First-principles data

amorphous indium zinc oxide with an atomic In:Zn ratio of 2:1, O atom (neighbours In at 2.10 Å (which has 5 O), In at 2.11 Å (5 O), In at 2.14 Å (5 O); 2.44 Å from the defect) at an O vacancy holding two H (charge 0; as two H on metals; the missing O was bonded to 4 In; nearest metals In at 2.1 Å, In at 2.3 Å, In at 2.4 Å, In at 2.8 Å and Zn at 3.7 Å); r²SCAN ΔSCF (remark: not checked against measurements; a learned potential made the glass); XPS chemical shift ΔE_b of the O 1s level relative to its mean in the defect-free film: -0.27 eV
CH2C(C)CH2 adsorbed on Al-terminated D023-ZrAl3(110); rev-vdW-DF2; d(C_ads–Al_surf), shortest: 1.99 angstrom; d(C_ads–Zr_surf), shortest: 2.41 angstrom; longest C–C bond in the adsorbed species: 1.48 angstrom; intra-adsorbate C–H bond length: 1.10 angstrom